Simulation summary

| compound | space group | theory | remark | result |
|---|---|---|---|---|
| magnesium mercury zinc sulfide (MgHg₂Zn₂S₅) | Imm2, #44 | r²SCAN | - | formation energy per atom -0.80 eV atom⁻¹ |
| Ta-Pd compound Ta₃Pd₂ | I4/mmm, #139 | HSE06 | without LO-TO splitting | top zone-centre optical mode 195 cm^-1 |
| scandium boride (Sc₂B) | P3̄m1, #164 | LDA | - | formation energy per atom 0.02 eV atom⁻¹ |
| In₄I₂BrCl | Cm, #8 | WC | - | V/N 37.6 Å³/atom |